{"compound": "Sm16AsS15", "space_group": "Im-3m", "method": "the free ion's multiplets", "free-ion μ_eff of the f ion at 300 K [μ_B]": 1.6}
{"compound": "Rb3SmSb2", "space_group": "Ibam", "method": "the free ion's multiplets", "free-ion μ_eff of the f ion at 300 K [μ_B]": 1.6}
{"compound": "CeHSe", "space_group": "I4_1md", "method": "the free ion's multiplets", "free-ion μ_eff of the f ion at 300 K [μ_B]": 2.6}